DFT results

[HISS] Sn2Ge3C in P3m1, -1.2% biaxial strain in the (10-10) plane: E_strain = 3.577 meV per atom, average in-plane stress (tensile positive) = -2.316 GPa
[r2SCAN meta-GGA] Mg2SeTe in I-42d, biaxially strained by -1.5% in the (100) plane: E_strain = 1.889 meV per atom, average in-plane stress (tensile positive) = -0.683 GPa
[r2SCAN meta-GGA] GaO in Immm, +3% biaxial strain in the (001) plane: E_strain = 19.19 meV per atom, average in-plane stress (tensile positive) = 7.286 GPa
[r2SCAN+rVV10] WMo3Se8 in P-6m2, uniaxially strained by -1.5% along [11-20]: E_strain = 2.695 meV per atom, longitudinal stress in uniaxial tension (+) or compression (−) = -2.833 GPa
[r2SCAN meta-GGA] Mg3HgTe4 in P-43m, uniaxially strained by +1.5% along [001]: E_strain = 0.562 meV per atom, longitudinal stress in uniaxial tension (+) or compression (−) = 0.358 GPa
[HSE06 hybrid DFT] In4BSb5 in Imm2, biaxially strained by +1% in the (001) plane: E_strain = 1.477 meV per atom, average in-plane stress (tensile positive) = 0.753 GPa
[PBEsol+D3(BJ)] CsSrCO3F in P-6m2, biaxially strained by +0.75% in the (11-20) plane: E_strain = 0.204 meV per atom, average in-plane stress (tensile positive) = 0.739 GPa
[DFT (PBEsol)] Cu2O in Pn-3m, biaxially strained by +2% in the (110) plane: E_strain = 1.062 meV per atom, average in-plane stress (tensile positive) = 0.749 GPa
[DFT-LDA] α-B, biaxially strained by -2.4% in the (0001) plane: E_strain = 16.21 meV per atom, average in-plane stress (tensile positive) = -16.03 GPa
[r2SCAN+D3(BJ)-ATM] K2Li2TiSe4 in C222, +2.25% shear deformation between [100] and [001]: E_strain = 0.547 meV per atom, τ_shear = 0.296 GPa
[DFT (PBEsol)] InNbO4 in Pnc2, biaxially strained by -2.4% in the (001) plane: E_strain = 12.03 meV per atom, average in-plane stress (tensile positive) = -6.609 GPa
[CHGNet 0.3.0+D3(BJ) (machine-learned potential)] H4PbNCl3 in R3, +2.25% shear strain between [1-100] and [0001]: E_strain = 0.185 meV per atom, τ_shear = 0.085 GPa
[PET-MAD-S 1.6 (machine-learned potential)] La3AlO in Pm-3m, +3.38% shear deformation between [110] and [001]: E_strain = 3.650 meV per atom, τ_shear = 1.348 GPa
[PET-OMat-S (machine-learned potential)] Al5P3Sb2 in R3m, biaxially strained by -3% in the (10-10) plane: E_strain = 17.88 meV per atom, average in-plane stress (tensile positive) = -3.961 GPa
[rigid-ion Morse (force field)] MgSc2GeO6 in P-3m1, biaxially strained by +0.8% in the (0001) plane: E_strain = 1.099 meV per atom, average in-plane stress (tensile positive) = 1.704 GPa
[r2SCAN+rVV10] PbCdSn2Se4 in C2/m, biaxially strained by +1.5% in the (010) plane: E_strain = 3.287 meV per atom, average in-plane stress (tensile positive) = 1.287 GPa
[SCAN+rVV10] HgBe3S2Se2 in Pmm2, biaxially strained by -1.6% in the (001) plane: E_strain = 3.826 meV per atom, average in-plane stress (tensile positive) = -2.077 GPa
[DFT (PBEsol)] Be3ZnS2Se2 in R3m, biaxially strained by -3% in the (0001) plane: E_strain = 17.63 meV per atom, average in-plane stress (tensile positive) = -5.883 GPa
[DFT (PBEsol)] Be2C3 in Pnnm, uniaxially strained by +1.2% along [010]: E_strain = 0.755 meV per atom, longitudinal stress in uniaxial tension (+) or compression (−) = 2.482 GPa
[MACE-MPA-0 (machine-learned potential)] HfTiSi in P4/nmm, uniaxially strained by +0.8% along [110]: E_strain = 0.850 meV per atom, longitudinal stress in uniaxial tension (+) or compression (−) = 1.982 GPa
[DFT (PBEsol)] chalcopyrite ZnGeAs2, uniaxially strained by -3% along [100]: E_strain = 4.465 meV per atom, longitudinal stress in uniaxial tension (+) or compression (−) = -2.069 GPa
[GFN1-xTB (tight binding)] open-framework Si (Si24) in Cmcm, -1.6% uniaxial strain along [010]: E_strain = 2.434 meV per atom, longitudinal stress in uniaxial tension (+) or compression (−) = -2.048 GPa
[r2SCAN meta-GGA] Cs2MoO2S2 in C2/c, biaxially strained by -1.2% in the (001) plane: E_strain = 0.843 meV per atom, average in-plane stress (tensile positive) = -0.398 GPa
[DFT (PBEsol)] CdSiBi2 in I-42d, uniaxially strained by +2% along [100]: E_strain = 1.316 meV per atom, longitudinal stress in uniaxial tension (+) or compression (−) = 0.651 GPa
[PET-OMAD-S (machine-learned potential)] Sn4STe3 in R-3m, -1% uniaxial strain along [11-20]: E_strain = 0.294 meV per atom, longitudinal stress in uniaxial tension (+) or compression (−) = -0.343 GPa
[PET-MAD-S 1.6 (machine-learned potential)] MgCd2S3 in P-3m1, biaxially strained by +3% in the (0001) plane: E_strain = 15.00 meV per atom, average in-plane stress (tensile positive) = 3.989 GPa
[MACE-MPA-0+D3(BJ) (machine-learned potential)] In4Se3S in R3m, +1% uniaxial deformation along [11-20], cell otherwise fixed: E_strain = 0.615 meV per atom, longitudinal stress in uniaxial tension (+) or compression (−) = 0.667 GPa
[optB88-vdW] CsY2TlSe4 in P-6m2, +1% uniaxial deformation along [0001], cell otherwise fixed: E_strain = 0.662 meV per atom, longitudinal stress in uniaxial tension (+) or compression (−) = 0.731 GPa
[MACE-MPA-0 (machine-learned potential)] CaRuO4 in I41/a, +0.5% biaxial strain in the (001) plane: E_strain = 0.254 meV per atom, average in-plane stress (tensile positive) = 0.591 GPa
[DFT-LDA] Mg2CdZn3Te6 in P3m1, biaxially strained by +2.4% in the (0001) plane: E_strain = 8.779 meV per atom, average in-plane stress (tensile positive) = 1.877 GPa
[DFT (PBEsol)] In5As2Sb3 in R3m, biaxially strained by +1.5% in the (11-20) plane, cell otherwise fixed: E_strain = 4.682 meV per atom, average in-plane stress (tensile positive) = 1.523 GPa
[DFT-LDA] InGeS3 in C2/m, biaxially strained by -3% in the (001) plane: E_strain = 8.985 meV per atom, average in-plane stress (tensile positive) = -2.253 GPa